Simulation summary

Task: estimate the r2SCAN result for Ru3Ge2 (P4132).
Answer: net magnetic moment μ 0.00 Bohr magnetons per atom

Q: What does r2SCAN give for ScTi15N16S8 (P3m1, trigonal)?
A: The net magnetic moment μ is 0.00 Bohr magnetons per atom.

Q: What does r2SCAN+U give for Cu3Co4O7 (R3m, rhombohedral)?
A: The net magnetic moment μ is 0.00 Bohr magnetons per atom.

Q: What does r2SCAN give for BaZnSb2O5 (P4mm, tetragonal)?
A: The net magnetic moment μ is 0.00 Bohr magnetons per atom.

Task: estimate the r2SCAN result for LaZr2TiN5 (P21, monoclinic).
Answer: net magnetic moment μ 0.00 Bohr magnetons per atom

Q: What does r2SCAN+rVV10 give for Hf6AlP2 (I4/mcm, tetragonal)?
A: The net magnetic moment μ is 0.00 Bohr magnetons per atom.

Q: What does r2SCAN+rVV10 give for In3SbS4 (P-1, triclinic)?
A: The net magnetic moment μ is 0.00 Bohr magnetons per atom.

Q: What does r2SCAN+rVV10 give for NH4CrCl3 (P21/c, monoclinic)?
A: The net magnetic moment μ is 0.00 Bohr magnetons per atom.

Task: estimate the r2SCAN+rVV10 result for Al3RhO6 (R-3, rhombohedral).
Answer: net magnetic moment μ 0.00 Bohr magnetons per atom

Q: What does r2SCAN give for Ta3N2 (P321)?
A: The net magnetic moment μ is 0.00 Bohr magnetons per atom.

Task: estimate the r2SCAN result for Mn2Ir2Al (I4/mmm, tetragonal).
Answer: net magnetic moment μ 0.00 Bohr magnetons per atom

Task: estimate the r2SCAN+U result for CdMn4O5 (I-4, tetragonal).
Answer: net magnetic moment μ 0.00 Bohr magnetons per atom